When Cr-doped wurtzite AlN with Cr on 16.7% of cation sites (stress-free, single Al40Cr8N48 special quasirandom structure, collective polarization reversal through the hexagonal-BN-like intermediate) is calculated with r²SCAN+rVV10 (remark: not checked against measurements; an electronic state is unsure), the switching barrier Eb is 113.5 meV per formula unit, the energy offset of the reversed-polarization state from the starting state, without dopant migration is 3.0 meV per formula unit and the c-axis spontaneous polarization, half the polarization change on switching is 126.3 μC/cm².

When an isolated pair of neutral Cl and Mn atoms (lowest electronic state found) is calculated with scalar-relativistic r²SCAN, the HOMO eigenvalue at an interatomic distance of 1.1 Å is -4.09 eV, the HOMO eigenvalue at an interatomic distance of 1.2 Å is -4.88 eV, the HOMO eigenvalue at an interatomic distance of 1.3 Å is -4.76 eV, the HOMO eigenvalue at an interatomic distance of 1.4 Å is -4.58 eV, the HOMO eigenvalue at an interatomic distance of 1.5 Å is -4.42 eV and the HOMO eigenvalue at an interatomic distance of 1.6 Å is -4.32 eV.

When SiH2(NMe2)2 adsorbed on bare anatase TiO2(101) (undissociated, 0.86 molecules/nm²) is calculated with r²SCAN+rVV10 (remark: partly dissociated, with a bond stretched by over 18%), the E_def(surface) is 1.95 eV, the adsorbate contribution to the deformation energy is 3.77 eV, the interaction energy of the deformed adsorbate and surface is -7.37 eV and the nonlocal correlation contribution to the adsorption energy (dispersion) is -0.68 eV.

We ran RPBE on platinum dialuminide (PtAl2) (space group Fm-3m) (CaF2-type, under uniaxial tensile stress along [111]) (remark: not checked against measurements; in r2SCAN an instability sets in before the peak) and found that its engineering strain corresponding to the ideal tensile strength is 32.5 %.

When an O atom (bonded to 3 In and 1 Zn; 3.87 Å from the defect) at an O vacancy holding two H (charge +2; as one H on metal and a hydroxyl; the missing O was bonded to 1 In and 3 Zn; nearest metals In at 2.0 Å, Zn at 2.1 Å, Zn at 2.3 Å, Zn at 2.8 Å and Zn at 3.1 Å) in amorphous multicomponent oxide with In, Ga and Zn cations in a mole ratio of 3:1:1 is calculated with DFT-r2SCAN (remark: not checked against measurements; a learned potential made the glass; without the cell's charged background, about 0.2 eV higher per unit of positive charge; with the core hole its sign may differ), the O 1s binding energy shift in the initial-state approximation, relative to the O mean in the pristine film is 0.54 eV and the O 1s binding energy shift without final-state effects, relative to the same atom in the absence of the defect is 0.04 eV.

When an O atom (bonded to 1 Ga and 2 Zn at 1.83 to 2.04 Å) in underdense amorphous InGaZnO4 of density 5.24 g/cm³ (quenched structure 6, no defects) is calculated with DFT-r2SCAN (remark: such values missed their lab check; a learned potential made the glass; the sign means little, as η is near 1), the ¹⁷O quadrupolar coupling constant C_Q is 4.44 MHz and the quadrupolar asymmetry parameter ηQ is 0.96.

When the Pt_Al defect in ordered Ga0.125Al0.875N (space group Cm) (atomically ordered alloy, substitution at the 2a Wyckoff site, 4 neighbouring N atoms, average site–N distance 1.90 Å) is calculated with DFT-r2SCAN, the Bader charge on Pt for defect charge state q = +3 is 1.19 e, the Bader charge on Pt for defect charge state q = +2 is 1.03 e, the Bader charge on Pt for defect charge state q = +1 is 0.85 e, the Bader charge on Pt for defect charge state q = 0 is 0.64 e, the Bader charge on Pt for defect charge state q = -1 is 0.30 e and the Bader charge on Pt for defect charge state q = -2 is -0.12 e.

When the gas-phase dissociation Si(iPr)Cl3⁺ → Si(iPr)Cl2 + Cl⁺ is calculated with ωB97M-V//ωB97X-D3(BJ) (remark: not checked against measurements), the 0 K dissociation energy is 8.15 eV.

When the reaction Hf(acac)2* + 2 F* → Hf vacancy + HfF2(acac)2(g) at a top Hf atom (originally bonded to 6 F) on (100) HfF4 surface (lateral cell area of 1.52 nm²) is calculated with ωB97M-V//r²SCAN+rVV10 (remark: not checked against measurements; a state may be metastable), the energy to desorb the etch product is 4.58 eV.

When the reaction AlCpI2* → AlCpI* + I* on Al-terminated γ-TiAl(110) is calculated with optB88-vdW//rev-vdW-DF2 (remark: the same calculation in rev-vdW-DF2 missed its lab check; the barrier may be too low, as DFT didn't follow the whole path), the forward barrier Ea,fwd, referenced to the adsorbed reactant is 0.62 eV and the TS energy vs. gas-phase reactant is -1.32 eV.

We ran ωB97M-V//ωB97X-D3(BJ) on gaseous Co(HCOO)Cp and found that its ground-state spin multiplicity is 4.

We ran optB88-vdW//rev-vdW-DF2 on CCHCHCHC* dissociation into CHCHCHC* and C* on Ru(0001) with 3.9 preadsorbed N atoms per nm² (simulation cell of 1.02 nm² in the surface plane) (remark: not checked against measurements; the layer rearranges into a higher form than its reference, and a lower one may exist; the search may have missed a lower arrangement of the layer) and found that its surface reaction energy ΔE, each adsorbate in its own cell is 1.20 eV.

When an O atom (bonded to 2 Si at 1.62 to 1.65 Å with an angle of 149°; 1.6 Å from the defect's centre; 0.3 Å into the Si from the interface) at a regular Si-Si bond with added 2 F (charge 0; 0.6 Å into the Si from the interface) in a stack of Si(001) with an overlayer of SiO2 (model 3) is calculated with HSE06 ΔSCF (remark: atoms' shifts narrowly missed their lab check; one small model of the interface; atoms move off their sites), the ΔEB(O 1s) relative to the same atom in the defect-free system is 0.52 eV.

We ran RPBE//rev-vdW-DF2 on BN(C(CH3)(NCH3))(CH3) adsorbed on the Cu(111) surface (remark: the same calculation in rev-vdW-DF2 missed its lab check) and found that its E_f (vs. BH3(g), NH3(g), CH4(g), H2(g)) is 4.78 eV.

When monoclinic (P21/c) HfO2 (clamped to the polar phase's (111) plane at -3% biaxial strain, in its own lowest orientation) is calculated with HSE06 on r²SCAN+rVV10 geometries (remark: not checked against measurements; the monoclinic phase is strongly distorted), the relative energy with respect to the ferroelectric Pca2_1 film is -49.2 meV per formula unit.

When the O atom (of those within 4 Å) whose 1s level changes most at an O vacancy (charge +2) in amorphous multicomponent oxide with In, Ga and Zn cations in a mole ratio of 4:2:3 is calculated with LAK with a full core hole on r²SCAN geometries (remark: such values missed their lab check; a learned potential made the glass; some sites aren't minima in HSE06; some sites include a lasting rearrangement of the glass), the photon energy at which the O K-edge absorption cross-section rises to 0.25 Mb (mean of 16 sites, 1 eV broadening, calibrated on the experimental ZnO peak) is 531.70 eV, the O K-edge XAS leading-edge position at a cross section of 0.25 Mb, minimum over 16 absorbing sites, with 1 eV broadening and energies calibrated to the measured ZnO peak is 530.43 eV, the upper end of the range of oxygen K-edge onsets across 16 sites (defined at 0.25 Mb, 1 eV spectral broadening, energy axis calibrated with the measured ZnO peak) is 533.14 eV, the 1σ dispersion in the onset position of the oxygen K absorption edge over 16 sites is 0.76 eV, the normalized first moment of the O K-edge absorption spectrum over 528–548 eV (1 eV broadening, calibrated to the measured ZnO peak, 16-site average) is 538.33 eV and the lowest of 16 site-resolved oxygen K-edge absorption centroids (taken from 528 to 548 eV, spectra broadened by 1 eV and calibrated to the experimental ZnO peak) is 537.91 eV.